{"formula": "CoGa4", "sg": "Im-3m", "case": "(110) surface, ending in half a plane of Ga over CoGa2", "xc": "r²SCAN", "moment within spheres of topmost atoms (Co) [μB]": 0.29}